We ran optB88-vdW//r²SCAN+rVV10 on HfCl4 adsorbed on a full inhibitor layer of 2,2,6,6-tetramethyl-3,5-heptanedione (enol) (bound by Hthd + OH* → C11H19O2* + H2O; 1.4 per nm²), less one molecule per cell, on amorphous SiO<sub>2</sub> with 4.1 OH/nm² (1.45 nm² surface unit cell) (remark: not checked against measurements; one patch of a glass that a learned potential made; the slab has a lower form) and found that its energy of molecular adsorption, with negative values meaning bound is -1.48 eV.